DFT results

We ran rMS-RPBEl on FeCs2BrF6 (I4/mmm, No. 139) (uniaxial [110] strain of -2.4%) and found that its net magnetization is 0.3 μB/atom. We ran HSE06 on vanadium monotelluride (VTe) (Cmcm, No. 63) (uniaxial [100] strain of +2.4%) and found that its net magnetization is 0.0 μB/atom. When Ag2Cu4MoTi (P-4m2, No. 115) is calculated with HSE06, the net magnetization is 0.8 μB/atom. We ran PBEsol on Nb2Fe7 (Fmmm) and found that its net magnetization is 1.3 μB/atom. We ran HSE06 on MnCaBaO4 (I4mm, No. 107) (keeping the BaSrMnO4 lattice) and found that its net magnetization is 0.0 μB/atom. When FeBe5 (F-43m, No. 216) (magnetic moments reversed on every other (001) plane) is calculated with mTASK, the net magnetization is 0.0 μB/atom. We ran rVV10 on TaMoSeTe3 (P3m1, No. 156) and found that its net magnetization is 0.1 μB/atom. When AgP2VS6 (P2/c, No. 13) is calculated with rev-vdW-DF2, the net magnetization is 0.2 μB/atom. We ran optB86b-vdW+SOC on NbFePb2O6 (Fm-3m, No. 225) (remark: not the ground state) and found that its net magnetization is 0.5 μB/atom. When AgCo7 (Fm-3m, No. 225) is calculated with r2SCAN, the net magnetization is 1.7 μB/atom. When FeCoPt2Ni4 (P-4m2) is calculated with PBEsol, the net magnetization is 1.0 μB/atom. We ran HSE03 on CoRu3 (Imm2, No. 44) and found that its net magnetization is 0.4 μB/atom. We ran HSEsol on Fe7Co2 (P-3m1) (+1.5% biaxial strain in the (0001) plane) and found that its net magnetization is 2.6 μB/atom. Experimentally, Co0.5Ni0.5 (alloy, Fm-3m) has a saturation moment per atom of 1.14 μB. We ran PBEsol+SOC on NiCo (Pmma, No. 51) and found that its net magnetization is 1.2 μB/atom. When IrTiHf2O8 (C2/m, No. 12) is calculated with LDA, the net magnetization is 0.1 μB/atom. When PbCo2Mn (Fm-3m, No. 225) (uniaxial [001] strain of -1.5%) is calculated with MS-B86bl, the net magnetization is 1.3 μB/atom. We ran AM05 on Sn2InNi9 (P-6m2, No. 187) and found that its net magnetization is 0.3 μB/atom. We ran PBEsol on Fe3Pd8 (C2/m) and found that its net magnetization is 1.1 μB/atom. When Cu3Ni2 (Immm, No. 71) is calculated with SCAN+rVV10, the net magnetization is 0.2 μB/atom. We ran PBEsol on Fe5Si7 (I4mm, No. 107) and found that its net magnetization is 0.2 μB/atom. We ran BEEF-vdW on Pt5Co3 (P4/mmm, No. 123) and found that its net magnetization is 1.0 μB/atom. We ran LDA on Al2Ag3Cu3Ni2 (Pm, No. 6) and found that its net magnetization is 0.0 μB/atom. We ran r2SCAN on IrCo5 (P-62m) (+1.2% shear strain between [1-100] and [0001]) and found that its net magnetization is 1.6 μB/atom. When Ir3Co (I4/mmm, No. 139) (keeping the CoPt3 lattice) is calculated with r2SCAN, the net magnetization is 0.7 μB/atom.